Simulation summary

1. silver copper palladium germanide (AgCuPdGe) (F-43m, No. 216): GGA-PBEsol volumetric mass density 10.01 g/cm^3, average nearest-neighbor distance ⟨d_NN⟩ 2.663 angstrom, lattice constant a 6.149 angstrom, mean distance between the germanium site and the 8 closest atoms 2.663 angstrom
2. ordered GaP0.25As0.75 (I-42m, No. 121): GGA-PBE volumetric mass density 4.830 g/cm^3, average nearest-neighbor distance ⟨d_NN⟩ 2.433 angstrom, lattice constant a 5.686 angstrom, c 11.37 angstrom, mean distance between the gallium site and the 4 closest atoms 2.462 angstrom
3. rock-salt HfC (Fm-3m), -2.4% biaxial strain in the (001) plane: GGA-PBE volumetric mass density 13.10 g/cm^3, average nearest-neighbor distance ⟨d_NN⟩ 2.268 angstrom, minimum first-shell distance around Hf 2.268 angstrom, longest center-to-vertex distance in the Hf coordination polyhedron 2.348 angstrom, lattice strain perpendicular to the (001) planes 1.038 %; vs experiment: unstrained HfC (Fm-3m): density = 12.6 g/cm³ (theoretical density)
4. Ba2SbNbO6 (Amm2, No. 38): r²SCAN volumetric mass density 6.435 g/cm^3, average nearest-neighbor distance ⟨d_NN⟩ 2.159 angstrom, lattice constant a 8.389 angstrom, b-axis lattice constant 5.993 angstrom, c 6.008 angstrom, mean distance between the antimony site and the 6 closest atoms 2.174 angstrom
5. niobium silicide (NbSi) (Cmmm, No. 65): GGA-PBE volumetric mass density 6.319 g/cm^3, average nearest-neighbor distance ⟨d_NN⟩ 2.601 angstrom, lattice constant a 3.556 angstrom, b-axis lattice constant 4.711 angstrom, c 3.795 angstrom, mean distance between the niobium site and the 12 closest atoms 2.859 angstrom
6. tantalum rhenium boride (TaReB4) (P-6m2, No. 187): LDA volumetric mass density 12.54 g/cm^3, average nearest-neighbor distance ⟨d_NN⟩ 1.916 angstrom, lattice constant a 2.992 angstrom, c 14.02 angstrom, mean distance between the tantalum site and the 10 closest atoms 2.371 angstrom
7. chromium iron boride (CrFeB) (Fmmm, No. 69): GGA-PBE volumetric mass density 7.283 g/cm^3, average nearest-neighbor distance ⟨d_NN⟩ 2.145 angstrom, lattice constant a 4.187 angstrom, b-axis lattice constant 7.057 angstrom, c 7.325 angstrom, mean distance between the chromium site and the 15 closest atoms 2.494 angstrom
8. lutetium niobate (Pmc2_1, No. 26): GGA-PBE volumetric mass density 7.533 g/cm^3, average nearest-neighbor distance ⟨d_NN⟩ 2.037 angstrom, lattice constant a 3.416 angstrom, b-axis lattice constant 5.583 angstrom, c 7.671 angstrom, mean distance between the lutetium site and the 7 closest atoms 2.248 angstrom
9. ScTaO4 (Cmmm): r²SCAN volumetric mass density 6.714 g/cm^3, average nearest-neighbor distance ⟨d_NN⟩ 2.000 angstrom, lattice constant a 6.675 angstrom, b-axis lattice constant 6.870 angstrom, c 3.127 angstrom, mean distance between the scandium site and the 6 closest atoms 2.108 angstrom
10. ThCr2Si2-type Co2BaAs2, spins alternating (110) planes: GGA-PBE volumetric mass density 6.810 g/cm^3, average nearest-neighbor distance ⟨d_NN⟩ 2.539 angstrom
11. NaCl-type sodium hydride: GGA-PBEsol volumetric mass density 1.449 g/cm^3, average nearest-neighbor distance ⟨d_NN⟩ 2.396 angstrom, lattice constant a 4.792 angstrom, mean distance between the hydrogen site and the 6 closest atoms 2.396 angstrom; vs experiment: density = 1.36 g/cm³ (298 K), a = 4.879 Å (fcc)
12. L12 PdAu3: GGA-PBEsol volumetric mass density 17.45 g/cm^3, average nearest-neighbor distance ⟨d_NN⟩ 2.863 angstrom, lattice constant a 4.048 angstrom, mean distance between the palladium site and the 12 closest atoms 2.863 angstrom
13. rocksalt barium selenide: GGA-PBE volumetric mass density 4.869 g/cm^3, average nearest-neighbor distance ⟨d_NN⟩ 3.329 angstrom, lattice constant a 6.657 angstrom, mean distance between the barium site and the 6 closest atoms 3.329 angstrom; vs experiment: density = 5.02 g/cm³ (cubic, 298 K), a = 6.6 Å (cubic, 298 K)
14. intermetallic TiHfNb3Ru5 (Pm, No. 6): GGA-PBE volumetric mass density 10.54 g/cm^3, average nearest-neighbor distance ⟨d_NN⟩ 2.674 angstrom, lattice constant a 7.005 angstrom, b-axis lattice constant 3.122 angstrom, c 7.289 angstrom, conventional unit cell angle β 92.81 °
15. ZrSiC2 (P6_3mc, No. 186): GGA-PBEsol volumetric mass density 4.541 g/cm^3, average nearest-neighbor distance ⟨d_NN⟩ 1.970 angstrom, lattice constant a 3.284 angstrom, c 11.22 angstrom, mean distance between the zirconium site and the 4 closest atoms 2.141 angstrom
16. C2Ge3Si3 (Cm): GGA-PBEsol volumetric mass density 4.320 g/cm^3, average nearest-neighbor distance ⟨d_NN⟩ 1.979 angstrom, lattice constant a 11.53 angstrom, b-axis lattice constant 3.452 angstrom, c 6.381 angstrom, conventional unit cell angle β 99.06 °
17. intermetallic TiNbNi4Al2 (R-3m, No. 166): GGA-PBE volumetric mass density 6.777 g/cm^3, average nearest-neighbor distance ⟨d_NN⟩ 2.551 angstrom, lattice constant a 4.195 angstrom, c 20.71 angstrom, mean distance between the nickel site and the 8 closest atoms 2.576 angstrom
18. ordered Na0.5Li0.5BiO3 (R32, No. 155): GGA-PBEsol volumetric mass density 7.080 g/cm^3, average nearest-neighbor distance ⟨d_NN⟩ 2.083 angstrom, lattice constant a 5.601 angstrom, c 14.09 angstrom, mean distance between the sodium site and the 3 closest atoms 2.187 angstrom
19. Pd4GeSi3 (Pmc21): GGA-PBEsol volumetric mass density 8.136 g/cm^3, average nearest-neighbor distance ⟨d_NN⟩ 2.447 angstrom, lattice constant a 3.447 angstrom, b-axis lattice constant 12.26 angstrom, c 5.626 angstrom, mean distance between the palladium site and the 10 closest atoms 2.671 angstrom
20. gold (Cmcm, No. 63): GGA-PBE volumetric mass density 18.15 g/cm^3, average nearest-neighbor distance ⟨d_NN⟩ 2.850 angstrom, lattice constant a 2.850 angstrom, b-axis lattice constant 5.184 angstrom, c 4.878 angstrom, minimum nearest-neighbour distance for Au 2.850 angstrom; vs experiment: Au (fc cubic, Fm-3m): density = 19.3 g/cm³ (293 K)
21. spinel iron chromium sulfide, -1.5% biaxial strain in the (001) plane: GGA-PBE (remark: not the ground state) volumetric mass density 3.902 g/cm^3, average nearest-neighbor distance ⟨d_NN⟩ 2.324 angstrom, minimum first-shell distance around S 2.293 angstrom, longest center-to-vertex distance in the S coordination polyhedron 2.417 angstrom, lattice strain perpendicular to the (001) planes 1.341 %; vs experiment: unstrained FeCr2S4 (daubreelite, spinel, Fd-3m): density = 3.81 g/cm³
22. LiAsO2 (P3m1): PBE+D3(BJ) volumetric mass density 3.647 g/cm^3, average nearest-neighbor distance ⟨d_NN⟩ 1.930 angstrom, lattice constant a 3.623 angstrom, c 4.559 angstrom, mean distance between the arsenic site and the 4 closest atoms 2.012 angstrom
23. lanthanum platinum silver germanide (La2PtAgGe2) (P-6m2, No. 187): GGA-PBEsol volumetric mass density 8.995 g/cm^3, average nearest-neighbor distance ⟨d_NN⟩ 2.781 angstrom, lattice constant a 4.477 angstrom, c 7.722 angstrom, mean distance between the silver site and the 3 closest atoms 2.585 angstrom
24. tungsten niobium chromium nitride (WNbCrN3) (R32, No. 155): GGA-PBEsol volumetric mass density 10.60 g/cm^3, average nearest-neighbor distance ⟨d_NN⟩ 2.124 angstrom, lattice constant a 4.921 angstrom, c 16.61 angstrom, mean distance between the niobium site and the 6 closest atoms 2.169 angstrom
25. titanium nickel silicide (TiNiSi2) (Pmn2_1, No. 31): GGA-PBEsol volumetric mass density 5.326 g/cm^3, average nearest-neighbor distance ⟨d_NN⟩ 2.399 angstrom, lattice constant a 3.785 angstrom, b-axis lattice constant 5.429 angstrom, c 4.938 angstrom, mean distance between the nickel site and the 7 closest atoms 2.408 angstrom
26. GeBi2Ga2Te7 (P-3m1, No. 164): rVV10 volumetric mass density 6.656 g/cm^3, average nearest-neighbor distance ⟨d_NN⟩ 2.995 angstrom, lattice constant a 4.312 angstrom, c 23.60 angstrom, mean distance between the gallium site and the 6 closest atoms 2.997 angstrom
27. PbGe2SiO8 (Cmm2, No. 35): GGA-PBEsol volumetric mass density 6.982 g/cm^3, average nearest-neighbor distance ⟨d_NN⟩ 1.861 angstrom, lattice constant a 6.284 angstrom, b-axis lattice constant 6.460 angstrom, c 5.958 angstrom, mean distance between the lead site and the 6 closest atoms 2.109 angstrom
28. TlGaBi2 (P-4m2): GGA-PBEsol volumetric mass density 10.35 g/cm^3, average nearest-neighbor distance ⟨d_NN⟩ 3.231 angstrom, lattice constant a 4.784 angstrom, c 4.850 angstrom, mean distance between the thallium site and the 12 closest atoms 3.401 angstrom
29. RuIr3Si8 (C2/m): GGA-PBEsol volumetric mass density 8.237 g/cm^3, average nearest-neighbor distance ⟨d_NN⟩ 2.442 angstrom, lattice constant a 13.31 angstrom, b-axis lattice constant 3.991 angstrom, c 6.954 angstrom, conventional unit cell angle β 99.92 °
30. BaPtSn (P-6m2): GGA-PBEsol volumetric mass density 8.622 g/cm^3, average nearest-neighbor distance ⟨d_NN⟩ 2.959 angstrom, lattice constant a 4.608 angstrom, c 4.726 angstrom, mean distance between the tin site and the 3 closest atoms 2.660 angstrom
31. titanium lead silicide (Ti2PbSi) (Pmn2_1, No. 31): GGA-PBE volumetric mass density 7.266 g/cm^3, average nearest-neighbor distance ⟨d_NN⟩ 2.596 angstrom, lattice constant a 3.758 angstrom, b-axis lattice constant 7.299 angstrom, c 5.515 angstrom, average first-shell bond length around the Ti site 2.693 angstrom
32. intermetallic Li6Sn5Al (P3m1, No. 156): GGA-PBE volumetric mass density 4.475 g/cm^3, average nearest-neighbor distance ⟨d_NN⟩ 2.901 angstrom, lattice constant a 4.727 angstrom, c 12.70 angstrom, average first-shell bond length around the Sn site 3.144 angstrom